First-principles data

the Ba2UCuO6(100) surface [I4/m] (5.7 Å thick film) was studied in r²SCAN, where its surface energy equals 0.9 J m⁻².
Within r²SCAN, Cd substituting for Sn in Sr2SnO4 [Cmce] (1 in 4) is found to have a cell spin magnetic moment of 2 μ_B and a maximum local spin moment of 0.313 μ_B.
Within r²SCAN, SrPd2GaSi [P4/nmm] is found to have a cell volume per atom of 19 Å^3/atom.
PtNi2B [Cmcm] was studied in HSE, where its cell volume per atom equals 10 Å^3/atom.
Within GGA-PBEsol, Hf2Ir [Fd-3m] is found to have a Hill-averaged Poisson ratio of 0.373.
Within r2SCAN+rVV10, CaSc4Zn5 [P4/mmm] is found to have a theoretical energy band gap of 0.0 eV.
Within HSE06+D3, InSe3 [P1] is found to have a cell volume per atom of 30 Å^3/atom.
Within r2SCAN-L, the D019 WIr3(10-11) surface [P63/mmc] (16.1 Å thick film) is found to have a D(E) averaged from about 0.2 eV below to about 0.2 eV above E_F of 0.746 states/eV per atom.
the ScZrGe4(010) surface [Amm2] (7.6 Å thick film) was studied in GGA-PBEsol, where its work function equals 4.3 eV.
Within r2SCAN+D3(BJ)-ATM, CsLaTe2 [R-3m] is found to have a conduction-band effective mass of 0.55 m_0.
Within r2SCAN+SOC, the Mg2Ir2Si(100) surface [P4/mbm] (9.1 Å thick film) is found to have a surface energy of 1.9 J m⁻².
the KCd2Zn2As3(11-20) surface [R-3m] (10.5 Å thick film) was studied in r²SCAN, where its VBM depth below vacuum equals 4.2 eV.
Within r2SCAN+SOC, the Ti4Ru5Al(101) surface [P4/mmm] (11.9 Å thick film) is found to have a work function of 3.6 eV.
The (11-20) surface of Co2NiAl3 [P3m1] (6.7 Å film) was studied in r²SCAN, where its net magnetization equals 0.6 μB/atom.
Within AM05, KRuO3 [R-3m] is found to have a D(E) averaged from about 0.4 eV below to about 0.4 eV above E_F of 0.368 states/eV per atom.
Li2Y2IBr7 [Cm] was studied in PET-MAD-S 1.6+D3(BJ) (machine-learned potential), where its cell volume per atom equals 30 Å^3/atom.